DFT results

Sc4ZrLi5 in No. 123 by DFT-r2SCAN → stiffness matrix element C33 53.55 GPa, stiffness matrix element C44 29.87 GPa, Poisson's ratio (Hill) 0.281, longitudinal sound velocity vl (polycrystalline) 5.274 km/s, polycrystalline transverse sound velocity 2.909 km/s, Debye temperature from elastic constants 351.0 K
InN in No. 136 by DFT-r2SCAN → stiffness matrix element C33 244.4 GPa, stiffness matrix element C44 45.73 GPa, Poisson's ratio (Hill) 0.337, theoretical Vickers hardness (Hv, empirical model) 7.165 GPa, longitudinal sound velocity vl (polycrystalline) 5.435 km/s, polycrystalline transverse sound velocity 2.694 km/s [measured: InN (wurtzite, P63mc): Knoop hardness 1140 kgf/mm²]
YTi3N4 in No. 194 by HSE12s → stiffness matrix element C33 542.4 GPa, stiffness matrix element C44 196.0 GPa, Poisson's ratio (Hill) 0.221, longitudinal sound velocity vl (polycrystalline) 9.523 km/s, polycrystalline transverse sound velocity 5.700 km/s, Debye temperature from elastic constants 864.5 K
NaBaLaBr6 in No. 143 by DFT-r2SCAN → stiffness matrix element C33 43.11 GPa, stiffness matrix element C44 19.29 GPa, Poisson's ratio (Hill) 0.303, longitudinal sound velocity vl (polycrystalline) 3.242 km/s, polycrystalline transverse sound velocity 1.724 km/s, Debye temperature from elastic constants 182.7 K
Ti2S in No. 194 by DFT-HSE06 → stiffness matrix element C33 323.5 GPa, stiffness matrix element C44 114.3 GPa, Poisson's ratio (Hill) 0.320, longitudinal sound velocity vl (polycrystalline) 7.053 km/s, polycrystalline transverse sound velocity 3.630 km/s, Debye temperature from elastic constants 483.2 K
Ir8Li3ZnGe4 in I4/mmm by DFT-PBEsol → stiffness matrix element C33 333.8 GPa, stiffness matrix element C44 72.42 GPa, Poisson's ratio (Hill) 0.308, longitudinal sound velocity vl (polycrystalline) 4.632 km/s, polycrystalline transverse sound velocity 2.442 km/s, Debye temperature from elastic constants 345.2 K
Ti2In3 in P4/m by DFT-r2SCAN → stiffness matrix element C33 147.4 GPa, stiffness matrix element C44 70.04 GPa, Poisson's ratio (Hill) 0.262, longitudinal sound velocity vl (polycrystalline) 4.780 km/s, polycrystalline transverse sound velocity 2.716 km/s, Debye temperature from elastic constants 332.6 K
KHCl2 in No. 166 by DFT-PBEsol → stiffness matrix element C33 23.52 GPa, stiffness matrix element C44 1.32 GPa, Poisson's ratio (Hill) 0.417, longitudinal sound velocity vl (polycrystalline) 3.133 km/s, polycrystalline transverse sound velocity 1.184 km/s, Debye temperature from elastic constants 128.2 K
Ru4Pd5 in No. 139 by DFT-PBEsol → stiffness matrix element C33 387.9 GPa, stiffness matrix element C44 148.3 GPa, Poisson's ratio (Hill) 0.297, longitudinal sound velocity vl (polycrystalline) 5.771 km/s, polycrystalline transverse sound velocity 3.103 km/s, Debye temperature from elastic constants 427.6 K
Mn6NO in No. 148 by DFT-PBEsol (remark: not the ground state; doubtful) → stiffness matrix element C33 396.6 GPa, stiffness matrix element C44 93.49 GPa, Poisson's ratio (Hill) 0.342, longitudinal sound velocity vl (polycrystalline) 7.405 km/s, polycrystalline transverse sound velocity 3.629 km/s, Debye temperature from elastic constants 575.4 K
SbSeBr in No. 186 by rev-vdW-DF2 → stiffness matrix element C33 28.32 GPa, stiffness matrix element C44 10.27 GPa, Poisson's ratio (Hill) 0.268
WB2 in No. 166 by HSE03 → stiffness matrix element C33 980.0 GPa, stiffness matrix element C44 312.8 GPa, Poisson's ratio (Hill) 0.186, longitudinal sound velocity vl (polycrystalline) 7.533 km/s, polycrystalline transverse sound velocity 4.679 km/s, Debye temperature from elastic constants 725.9 K
YPt2B2C in No. 139 by DFT-HSE06 → stiffness matrix element C33 414.1 GPa, stiffness matrix element C44 70.11 GPa, Poisson's ratio (Hill) 0.304, longitudinal sound velocity vl (polycrystalline) 5.626 km/s, polycrystalline transverse sound velocity 2.984 km/s, Debye temperature from elastic constants 425.2 K
Hf2TaNbS8 in P3m1 by r²SCAN+rVV10 → stiffness matrix element C33 42.28 GPa, stiffness matrix element C44 12.99 GPa, Poisson's ratio (Hill) 0.216
Sc4ZrCd5 in No. 123 by DFT-HSE06 → stiffness matrix element C33 96.39 GPa, stiffness matrix element C44 69.88 GPa, Poisson's ratio (Hill) 0.283, longitudinal sound velocity vl (polycrystalline) 4.500 km/s, polycrystalline transverse sound velocity 2.475 km/s, Debye temperature from elastic constants 293.4 K
Cs2AgCoCl6 in No. 164, using the Rb2AgCoCl6 cell parameters by DFT-PBEsol → stiffness matrix element C33 29.98 GPa, stiffness matrix element C44 1.67 GPa, Poisson's ratio (Hill) 0.304